First-principles data

Formula, System, Functional, Remark, "Oxygen-to-fluorine substitution energy of the bare film per O replaced by 2 F (reactant HF, byproduct H2O, negative if favorable) [eV]"
a free-standing (011) film of 8 cation layers cut from polar orthorhombic (Pca21) HfO2, "polar axis c, with 1 × (O replaced by 2 F) on each face per 37 Å² cell", one-shot HSE06 on r2SCAN+rVV10 orbitals and geometries, not checked against measurements; includes the effect of the field from its faces' net charge; the bare film is only metastable; it may have no barrier to the lower form; only metastable, -2.918